DFT results

| compound | functional | remark | energy of substitutional Al relative to the lowest-energy Al configuration there [eV] | energy of the Al–vacancy pair on the Rh lattice sites above the Al ground-state configuration there [eV] | ΔE of the Al interstitial or interstitialcy vs. the most stable Al configuration there [eV] |
|---|---|---|---|---|---|
| aluminum grain-boundary diffusion along the CSL Σ5 (210)[001] symmetric tilt boundary in face-centred cubic rhodium | RPBE | the same calculation in r2SCAN missed its lab check | 0.00 | 1.04 | 0.48 |